Simulation summary

crystal & system & theory & remark & net s spin on the atom (in its PAW sphere) [electrons] & net p spin on the atom (in its PAW sphere) [electrons] \\
\hline
amorphous-phase InGaZnO4 & O atom (neighbours Ga at 1.84 Å (which has 4 O), Zn at 2.00 Å (4 O), In at 2.09 Å (4 O); 2.84 Å from the defect) at an O vacancy (charge +1; the missing O was bonded to 2 In and 1 Ga; nearest metals In at 1.7 Å, Ga at 1.9 Å, In at 2.3 Å, Ga at 3.7 Å and Ga at 3.7 Å) & HSE06 on r²SCAN geometries & a learned potential made the glass; this form is never the stable one in HSE06 & 0.002 & 0.041 \\